Simulation summary

Within optB88-vdW, InGa3NP2As (space group Pmm2) (remark: doubtful: it includes the strain energy of another functional's geometry) is found to have an energy of mixing from In4NP2As and Ga4NP2As in the Pmm2 structure of -24.73 meV/atom.